Computed values

1. 2H-barium nickelate (space group P63/mmc), under biaxial strain of +2% in the (0001) plane: rev-vdW-DF2 ΔE vs. the undeformed cell 6.365 meV per atom, mean in-plane stress σ$_{∥}$ (positive = tensile) 3.898 GPa
2. Pd$_{2}$ScMg$_{2}$ (space group C2/m, #12), +1.6% uniaxial strain along [001]: HSE06 ΔE vs. the undeformed cell 0.077 meV per atom, uniaxial stress (+ tensile, − compressive) -0.537 GPa